First-principles data

formula  case  functional  remark  log10 of the Si3N4/SiO2 uptake rate ratio at 150 °C  log10 of the Si3N4/SiO2 uptake rate ratio at 250 °C
surface pair a-Si3N4 (NH2 at 4.3 nm⁻², NH at 4.3 nm⁻²) versus a-SiO2 (OH at 4.1 nm⁻²)  initial uptake of HfCl4 after the inhibitor acetic acid (100 Pa; a layer with a one-molecule gap in each cell wherever it stays), precursor supplied at 10 Pa  transition-state theory on ωB97M-V//r2SCAN+rVV10 (no better than guessing on published processes)  r2SCAN+rVV10 missed its lab check on sticking probabilities; first steps on ideal surfaces, not a film's selectivity; one patch of a glass that a learned potential made; the slab has a lower form; this approach missed its lab check on selectivity; uptake on Si3N4 may be too high; uptake on SiO2 may be too low  0.0  0.2